- InBi (space group P4/nmm), +4.5% biaxial strain in the (100) plane, other dimensions held: DFT (PBEsol) (remark: doubtful) Fermi velocity averaged over the Fermi surface 6.118 10⁵ m/s
- Ti-Ni-Pt compound TiNi2Pt (space group P4/mmm): N12-SX Fermi velocity averaged over the Fermi surface 4.464 10⁵ m/s